| Formula | Space group | System | Method | Remark | Result |
|---|---|---|---|---|---|
| amorphous In-Ga-Zn oxide (In:Ga:Zn = 1:1:4) | - | 11 non-hydroxyl O atoms (those within 4 Å of the defect) at interstitial H (charge -1; as a hydroxyl; nearest metals Ga at 2.5 Å, In at 2.5 Å, In at 2.6 Å, In at 2.7 Å and Zn at 2.8 Å) | DFT (r2SCAN) | not checked against measurements; a learned potential made the glass; it may ionize in a larger cell; metals trap two of the electrons, and in HSE06 such forms are almost never as stable as charge +1; includes a lasting rearrangement of the glass; without the cell's charged background, about 0.2 eV higher per unit of positive charge | average initial-state O 1s core-level binding energy shift relative to the same atoms in the defect-free structure 0.01 eV |
| amorphous multicomponent oxide with In, Ga and Zn cations in a mole ratio of 4:1:1 | - | O atom (neighbours Ga at 1.94 Å (which has 5 O), Zn at 2.05 Å (4 O), In at 2.21 Å (5 O), In at 2.23 Å (6 O); 2.57 Å from the defect) at an O vacancy (charge +2; the missing O was bonded to 3 In and 1 Zn; nearest metals Zn at 2.1 Å, In at 2.4 Å, In at 2.7 Å, In at 2.8 Å and Ga at 3.2 Å) | HSE06 ΔSCF on r2SCAN geometries | not checked against measurements; a learned potential made the glass; includes a lasting rearrangement of the glass; without the cell's charged background, about 0.2 eV higher per unit of positive charge | O 1s binding energy relative to the average for oxygen in the defect-free film 0.74 eV |
| tantalum arsenide | I4_1md, tetragonal | freestanding 1.21-nm-thick (100)-oriented thin film, thickness 7 ML, temperature 300 K, current direction [001] | PBEsol on rescaled r2SCAN geometries | not checked against measurements; functionals differ widely on its moments | ballistic Landauer conductance per width 1.98 G₀/nm; ballistic conductance per unit cross-sectional area 0.128 ×10¹⁵ S/m²; ballistic conductance per unit area normalised by its bulk value 6.71; ratio of electrical conductivity to that of the bulk for a common constant relaxation time 3.94 |
| amorphous Al2O3 slab terminated by 7.2 F per nm² | - | reaction F* + HfCl4 → Cl* + HfFCl3, slab cell with a surface area of 1.11 nm² | optB88-vdW//r2SCAN+rVV10 | r2SCAN+rVV10 missed its lab check on barriers; a higher saddle may lie on the way; a lower path may exist; one patch of a glass that a learned potential made; other bonds change too; the saddle may be that of another motion; the slab has a lower form | ΔETS (vs. separated reactants) -0.71 eV |
| gas-phase reaction BCl(OH)2 → BCl(OH) + OH | - | - | ωB97M-V//PBE0-D3(BJ) | not checked against measurements | bond-breaking enthalpy at 298 K 619.1 kJ/mol; free energy change ΔG for the reaction at 298 K, 1 bar 569 kJ/mol; free energy change ΔG for the reaction at 500 K, 1 bar 534 kJ/mol; free energy change ΔG for the reaction at 700 K, 1 bar 500 kJ/mol |
| amorphous In-Zn-O with In:Zn = 1:5 | - | Zn atom (with a share of the trapped electrons; neighbours O at 1.90 and 2.08 Å; nearest metal Zn at 2.73 Å; 2.59 Å from the defect) at an O vacancy holding one H (charge -1; as H on metal; the missing O was bonded to 4 Zn; nearest metals Zn at 1.8 Å, Zn at 1.9 Å, Zn at 2.4 Å, Zn at 2.6 Å and Zn at 3.2 Å) | DFT (r2SCAN) | such values missed their lab check; a learned potential made the glass; it may ionize in a larger cell; metals trap two of the electrons, and in HSE06 such forms are almost never as stable as charge +1; the sign means little, as η is near 1 | ⁶⁷Zn NQCC (C_Q) 36.0 MHz; quadrupole asymmetry parameter η 0.84 |
| baddeleyite (zirconia) | - | F incorporated on the O sublattice complexed with H in an interstitial position (F_O–H_i), charge +1, spin 1/2, on the O site with 3 Zr at a mean 2.09 Å, about C1 symmetry, nucleus: Zr with 7 O at 2.05 to 2.25 Å, 3.34 Å from the atom with the most spin | hybrid DFT (HSE06) | hardly checked against measurements for such a metal; this charge is never the stable one; much of the isotropic part may be the PAW potential's error; the isotropic part is numerically unsure by about 3 MHz; the orbital term is left out, and may be large; the isotropic part lacks core polarization | ⁹¹Zr Fermi contact term A_iso -8.04 MHz |
| w-Al0.67Sc0.33N:Lu with Lu at 8.33% of cation sites | - | zero stress, one Al28Sc16Lu4N48 SQS supercell, coherent switching path through the planar layered-hexagonal structure | DFT (r2SCAN) | the same calculation in r2SCAN+rVV10 missed its lab check; real films switch at far lower fields | theoretical intrinsic coercivity from the steepest slope of the polarization-reversal path, forward 12.1 MV/cm; backward intrinsic coercive field (maximum-slope estimate from the switching path) 12.0 MV/cm |
| reaction of ScCl3 with HI to form ScCl2I and HCl in the gas phase | - | - | collision-limit rate theory on ωB97M-V//ωB97X-D3(BJ) | this method missed its lab check on rates; no saddle was found, and the real rate may be far lower | base-10 logarithm of an upper bound on the probability of reaction per collision (100 °C, high-pressure limit) -1.4; base-10 logarithm of an upper bound on the probability of reaction per collision (200 °C, high-pressure limit) -1.1; base-10 logarithm of an upper bound on the probability of reaction per collision (300 °C, high-pressure limit) -0.9; base-10 logarithm of an upper bound on the probability of reaction per collision (400 °C, high-pressure limit) -0.7 |
| Mo(110)-(2×1) with 0.5 ML of O in threefold hollow sites | - | C atom (in C6H8Ru; bonded to 2 H and 2 C; one of 2 alike) of reacted (benzene)(1,3-cyclohexadiene)ruthenium (split into C6H8Ru (on Mo and O) and C6H6 (with no bond to the surface)), adsorbate coverage of 0.89 per nm² | r2SCAN ΔSCF on r2SCAN+rVV10 geometries | not checked against measurements; other products may be lower | core-level C 1s binding-energy shift (relative to C bonded to 2 H and 2 C in gaseous Ru(C6H6)(chd), after adding the adsorbate-free surface's work function) 0.14 eV; initial-state part of the C 1s shift (relative to C bonded to 2 H and 2 C in gaseous Ru(C6H6)(chd), after adding the adsorbate-free surface's work function) 1.84 eV; final-state (screening) part of the C 1s shift (relative to C bonded to 2 H and 2 C in gaseous Ru(C6H6)(chd), after adding the adsorbate-free surface's work function) -1.70 eV |
| third transition state in the aqueous cleavage of the Si-O bond of SiF3-OSiH3 (a cluster model of SiO2) by HF2⁻ with NH4⁺ | - | 3 further explicit waters, etchant at 1 mol/L, its parts already together, associative path; at this point: Si-O breaks | B3LYP-D4/C-PCM | - | silicon–oxygen separation along the bond to the leaving group 3.049 Å; magnitude of the imaginary vibrational frequency 60 cm-1 |
| Si-Sn bond oxidation in an aqueous medium with H2O2 as the oxidizing agent (SiGeSn represented by a SiH3-SnH3 cluster) | - | 3 extra explicit H2O, [etchant] = 1 M, multistep oxidation, not the lowest path found | r2SCAN-D4/SMD//B3LYP-D4 | this method missed its lab check | ΔG‡(25 °C, largest rise from reactants or any earlier minimum) 91.8 kJ/mol |
| AlN(0001), with NH2 on three in four of the top Al atoms and NH3 on the rest | - | reaction N-H* + HfCp(NMe2)3 → N-Hf(C5H5)(NMe2)2* + HNMe2 (HfCp(NMe2)3 = (cyclopentadienyl)tris(dimethylamido)hafnium), 1.00 nm² cell | optB88-vdW//r2SCAN+rVV10 | r2SCAN+rVV10 missed its lab check on barriers; the polar slab has an unscreened field; the product isn't quite the equation's | barrier height measured from the adsorbed state 2.20 eV; ΔETS (vs. separated reactants) 1.21 eV |
| the reaction Al(C2H5)Br* → Al(C2H5)* + Br* on Al/Sc-terminated Al3Sc(111) | - | - | rev-vdW-DF2 | this method puts whole depositions too far uphill | ΔrE for separately adsorbed species -0.05 eV |
| B_Al–Sc_Al complex at a (10-10)-oriented 180° domain wall in wurtzite-phase AlN | - | zigzag inversion domain boundary (IDB*), charge state q = 0, defect at fractional coordinates (0.333, 0.667, 0) and (-0.333, 0.333, -0.5) of the non-polar parent cell, one defect per 93 Å² of wall, planar wall motion | PBEsol on r2SCAN+rVV10 geometries | not checked against measurements | overall DW propagation barrier across the defect site (easier direction) 2.992 eV; overall migration barrier of the domain wall past the defect in the harder direction 3.069 eV; domain-wall motion barrier without the defect, for the same wall area 2.868 eV |
| reaction Si(CH3)3(N(C(CH3)(NCH3))(CH3))* → Si(CH3)2(N(C(CH3)(NCH3))(CH3))* + CH3* on Cu(111) | - | - | harmonic transition-state theory on rev-vdW-DF2 | this method missed its lab check on barriers | decadic logarithm of the forward rate coefficient in s⁻¹ at 200 °C -5.1; decadic logarithm of the forward rate coefficient in s⁻¹ at 300 °C -2.2; decadic logarithm of the forward rate coefficient in s⁻¹ at 400 °C -0.2; log10 of the site-normalized backward rate constant in s⁻¹ at unit coverages, 300 °C -0.1; common logarithm of the reaction probability per molecule striking the surface from the gas at 300 °C -13.4 |